Simulation summary

According to transition-state theory on r²SCAN+rVV10, the reaction Ru(EtCp)2 → C14H17Ru* + H* (by C-H scission; Ru(EtCp)2 = bis(ethylcyclopentadienyl)ruthenium) at a full inhibitor layer of butanoic acid (bound by nPrCOOH → C4H7O2* + ½ H2; 6.3 per nm²), less one molecule per cell, on clean (0001) surface of ruthenium (1.57 nm² periodic slab, gas held at 10 Pa) (remark: not checked against measurements; an unconfirmed saddle; assumes that the H is carried off; the inhibitors move aside, over an unknown barrier; with estimated vibrations) has a log10 of the net rate per site in s⁻¹, ignoring competing reactions (150 °C) of -17.4, a log10 of the net rate per site in s⁻¹, ignoring competing reactions (250 °C) of -14.4 and a log10 of the net rate per site in s⁻¹, ignoring competing reactions (350 °C) of -12.3.
According to transition-state theory on HSE06-D3(BJ)//r²SCAN+rVV10, the reaction Ge-H* + Ru(tmm)(CO)3 → Ge-Ru(CO)3(tmm·H)* (Ru(tmm)(CO)3 = tricarbonyl(trimethylenemethane)ruthenium) on H-terminated Si0.5Ge0.5(100)-(2×1) (one H per dimer atom) (1.22 nm² periodic slab, gas held at 10 Pa) (remark: r2SCAN+rVV10 missed its lab check on sticking probabilities; from a constrained structure, not a true saddle; one random arrangement of the alloy; with estimated vibrations) has a log10 of the net rate per site in s⁻¹, ignoring competing reactions (150 °C) of -12.6, a log10 of the net rate per site in s⁻¹, ignoring competing reactions (250 °C) of -10.4, a log10 of the net rate per site in s⁻¹, ignoring competing reactions (350 °C) of -8.8 and a log10 of the net rate per site in s⁻¹, ignoring competing reactions (450 °C) of -7.6.
At the transition-state theory on ωB97M-V//r²SCAN+rVV10 level, the reaction O-[C4H12NSi]* + Ru(EtCp)2 → O-Ru(EtCp)* + [C4H12NSi]EtCp (Ru(EtCp)2 = bis(ethylcyclopentadienyl)ruthenium) at a full inhibitor layer of bis(dimethylamino)dimethylsilane (bound by SiMe2(NMe2)2 + H* → SiC4H12N* + C2H7N; 2.1 per nm²) on amorphous SiO2 with 4.1 OH per nm² (1.45 nm² cell, gas at 10 Pa) (remark: not checked against measurements; from a constrained structure, not a true saddle; one patch of a glass that a learned potential made; the final products' energy is unknown; the slab has a lower form; with estimated vibrations) shows a log10 of the net rate per site in s⁻¹, ignoring competing reactions (150 °C) of -45.3, a log10 of the net rate per site in s⁻¹, ignoring competing reactions (250 °C) of -37.3 and a log10 of the net rate per site in s⁻¹, ignoring competing reactions (350 °C) of -31.8.
According to transition-state theory on optB88-vdW//r²SCAN+rVV10, the reaction [C2H5O]* + Hf(NMe2)4 → NMe2* + [C2H5O]Hf(NMe2)3 (Hf(NMe2)4 = tetrakis(dimethylamido)hafnium) at a full inhibitor layer of ethanol (bound by EtOH → C2H5O* + ½ H2; 6.7 per nm²) on clean (110) surface of tungsten (1.48 nm² periodic slab, gas held at 10 Pa) (remark: not checked against measurements; an inhibitor lifts off the surface, over an unknown barrier; an unconfirmed saddle; the separated products may be too high; with estimated vibrations) has a log10 of the net rate per site in s⁻¹, ignoring competing reactions (150 °C) of -25.8, a log10 of the net rate per site in s⁻¹, ignoring competing reactions (250 °C) of -22.2 and a log10 of the net rate per site in s⁻¹, ignoring competing reactions (350 °C) of -19.7.
According to transition-state theory on ωB97M-V//r²SCAN+rVV10, the reaction C2H6ClOSi* + H* → C2H7ClOSi at a full inhibitor layer of dichlorodimethylsilane (bound by SiMe2Cl2 + H* → SiC2H6Cl* + HCl; 3.6 per nm²) on a-Al2O3 slab with 7.2 surface OH per nm² (in-plane cell area 1.11 nm²) (remark: r2SCAN+rVV10 missed its lab check on layers' densities and losses; one patch of a glass that a learned potential made; the loss may only thin the layer; the slab has a lower form) has a log10 of the net rate per site in s⁻¹, ignoring competing reactions (150 °C) of 2.5, a log10 of the net rate per site in s⁻¹, ignoring competing reactions (250 °C) of 5.6, a log10 of the net rate per site in s⁻¹, ignoring competing reactions (350 °C) of 7.3 and a log10 of the net rate per site in s⁻¹, ignoring competing reactions (450 °C) of 8.2.
At the transition-state theory on HSE06-D3(BJ)//r²SCAN+rVV10 level, the reaction O-H* + Ru(EtCp)2 → O-Ru(EtCp)* + EtCpH (Ru(EtCp)2 = bis(ethylcyclopentadienyl)ruthenium) on 4H-SiC(0001) with 1 ML of OH (one atop each surface Si) (0.98 nm² periodic slab, gas held at 10 Pa) (remark: r2SCAN+rVV10 missed its lab check on sticking probabilities; a higher saddle may lie on the way; crowded by its periodic images; on the hexagonally stacked one of this polytype's two terraces; the saddle covers only part of the step) shows a log10 of the net rate per site in s⁻¹, ignoring competing reactions (150 °C) of -29.1, a log10 of the net rate per site in s⁻¹, ignoring competing reactions (250 °C) of -24.0, a log10 of the net rate per site in s⁻¹, ignoring competing reactions (350 °C) of -20.5 and a log10 of the net rate per site in s⁻¹, ignoring competing reactions (450 °C) of -17.9.
According to transition-state theory on rev-vdW-DF2//r²SCAN+rVV10, the reaction [CHO2]* + HfCl4 → Cl* + [CHO2]HfCl3* at a full inhibitor layer of HCOOH (bound by HCOOH → CHO2* + ½ H2; 6.7 per nm²) on clean (111) surface of copper (1.48 nm² periodic slab, gas held at 10 Pa) (remark: not checked against measurements; the product can fall back, so it assumes a further step that takes 1 s; with estimated vibrations) has a log10 of the net rate per site in s⁻¹, ignoring competing reactions (150 °C) of 4.1, a log10 of the net rate per site in s⁻¹, ignoring competing reactions (250 °C) of 3.8 and a log10 of the net rate per site in s⁻¹, ignoring competing reactions (350 °C) of 2.0.
According to transition-state theory on HSE06-D3(BJ)//r²SCAN+rVV10, the reaction O-H* + Ge2H6 → O-GeH2(GeH3)* + H2 on amorphous Si2N2O with 1.7 NH2, 3.4 OH and 3.4 NH per nm² (1.18 nm² cell, gas at 10 Pa) (remark: r2SCAN+rVV10 missed its lab check on sticking probabilities; its edge-sharing tetrahedra may be unusually reactive; one patch of a glass that a learned potential made; the slab has a lower form; with estimated vibrations) has a log10 of the net rate per site in s⁻¹, ignoring competing reactions (150 °C) of -15.5, a log10 of the net rate per site in s⁻¹, ignoring competing reactions (250 °C) of -12.7, a log10 of the net rate per site in s⁻¹, ignoring competing reactions (350 °C) of -10.8 and a log10 of the net rate per site in s⁻¹, ignoring competing reactions (450 °C) of -9.3.
According to transition-state theory on r²SCAN+rVV10, the reaction Hf(NMe2)4 → Hf(NMe2)3* + NMe2* (Hf(NMe2)4 = tetrakis(dimethylamido)hafnium) at a full inhibitor layer of acetic acid (bound by AcOH → C2H3O2* + ½ H2; 6.8 per nm²), less one molecule per cell, on bare Co(0001) (1.47 nm² cell, gas at 10 Pa) (remark: not checked against measurements; from a constrained structure, not a true saddle; the product can fall back, so it assumes a further step that takes 1 s; the top may be a constrained point on the way into the layer; with estimated vibrations) has a log10 of the net rate per site in s⁻¹, ignoring competing reactions (150 °C) of -11.9, a log10 of the net rate per site in s⁻¹, ignoring competing reactions (250 °C) of -13.2 and a log10 of the net rate per site in s⁻¹, ignoring competing reactions (350 °C) of -14.0.
According to transition-state theory on rev-vdW-DF2//r²SCAN+rVV10, the reaction MoOCl4 → MoOCl3* + Cl* at a full inhibitor layer of 3-hexyne (bound by hexyne → C6H9* + ½ H2; 3.3 per nm²) on clean (110) surface of molybdenum (1.54 nm² periodic slab, gas held at 10 Pa) (remark: not checked against measurements; a product has no bond to the surface, and might desorb; the adsorbed precursor is ionized, so this holds only at about one per cell; the product can fall back, so it assumes a further step that takes 1 s; with estimated vibrations) has a log10 of the net rate per site in s⁻¹, ignoring competing reactions (250 °C) of 2.7, a log10 of the net rate per site in s⁻¹, ignoring competing reactions (400 °C) of -1.0 and a log10 of the net rate per site in s⁻¹, ignoring competing reactions (550 °C) of -3.3.
At the transition-state theory on optB88-vdW//r²SCAN+rVV10 level, the reaction RuCp2 → C10H9Ru* + H* (by C-H scission, on the surface's metal atoms; RuCp2 = bis(cyclopentadienyl)ruthenium) at a full inhibitor layer of 3-hexyne (bound by hexyne → C6H9* + ½ H2; 2.8 per nm²), less one molecule per cell, on bare (100) face of TiN (1.78 nm² periodic slab, gas held at 10 Pa) (remark: not checked against measurements; assumes that the H is carried off; with estimated vibrations) shows a log10 of the net rate per site in s⁻¹, ignoring competing reactions (150 °C) of -7.0, a log10 of the net rate per site in s⁻¹, ignoring competing reactions (250 °C) of -5.5 and a log10 of the net rate per site in s⁻¹, ignoring competing reactions (350 °C) of -4.6.
At the transition-state theory on HSE06-D3(BJ)//r²SCAN+rVV10 level, the reaction MoCl5 → MoCl4* + Cl* at a full inhibitor layer of aniline (bound by aniline + OH* → C6H6N* + H2O; 2.7 per nm²) on amorphous MoO3 with 4.1 OH per nm² (a model of molybdenum's native oxide) (1.46 nm² cell, gas at 10 Pa) (remark: not checked against measurements; a structure isn't fully relaxed; from a constrained structure, not a true saddle; one patch of a glass that a learned potential made; the product can fall back, so it assumes a further step that takes 1 s; with estimated vibrations) shows a log10 of the net rate per site in s⁻¹, ignoring competing reactions (250 °C) of -4.5, a log10 of the net rate per site in s⁻¹, ignoring competing reactions (400 °C) of -6.6 and a log10 of the net rate per site in s⁻¹, ignoring competing reactions (550 °C) of -7.8.